Simulation summary

monoclinic Al<sub>2</sub>Ge<sub>2</sub>O<sub>7</sub> (110) covered by face-centered cubic Au (111), fit 4 | r²SCAN+rVV10 (remark: this method failed a lab check: work of separation) | work of separation: 0.614 J/m²
P63/mmc Ti(0001) on Pnma SrCaGe(100) | r²SCAN+rVV10 (remark: this method failed a lab check: work of separation) | work of separation: 1.34 J/m²
MoSi<sub>2</sub>N<sub>4</sub>/Bi<sub>2</sub>Te<sub>3</sub> vdW heterojunction | r²SCAN+rVV10 | binding energy: 15.7 meV/Å² | spacing: 3.53 Å | interface dipole: -0.140 eV
Ti<sub>4</sub>GaC<sub>3</sub> MAX phase | r2SCAN | density: 5.18 g/cm³ | energy above competing phases: -3 meV/atom | cohesive energy: 6.49 eV/atom | states at Fermi level: 0.22 per eV per atom